| Compound | System | Functional | Remark | Result |
|---|---|---|---|---|
| chlorine diffusing along a symmetric Σ3 (111)[11̄0] tilt boundary in FCC rhodium | - | RPBE | the same calculation in r2SCAN missed its lab check | E_m of the substitutional Cl–Rh vacancy pair along [11̄0] 1.86 eV; E_m of the substitutional Cl–Rh vacancy pair along [112̄] 1.86 eV; diffusion barrier of the Cl interstitial or interstitialcy along [11̄0] 1.13 eV; diffusion barrier of the Cl interstitial or interstitialcy along [112̄] 1.13 eV |
| Cl diffusion along the coherent interface of Rh(111) with Ru(0001) | matched at 1:1 surface cells, rotated by 0°, Ru strained by -0.6% and -0.6% | DFT-PBEsol | the same calculation in r2SCAN missed its lab check; an idealized interface | E_m of the substitutional Cl–Rh vacancy pair along [1̄01] 2.35 eV; E_m of the substitutional Cl–Rh vacancy pair along [12̄1] 2.35 eV; diffusion barrier of the Cl interstitial or interstitialcy along [1̄01] 1.41 eV; diffusion barrier of the Cl interstitial or interstitialcy along [12̄1] 1.41 eV |